{"formula": "I atom transfer from adsorbed SiCl2I2 to the Si-terminated (112) surface of tetragonal MoSi2, leaving SiCl2I*", "xc": "rev-vdW-DF2", "r(Si···I) of the scissile bond in the transition structure [Å]": 3.44, "magnitude of the imaginary vibrational wavenumber at the saddle point, slab kept rigid [cm^-1]": 32, "total net Bader charge of the adsorbed species in the TS geometry [e]": -0.90, "ZPE correction to the forward barrier [eV]": -0.01}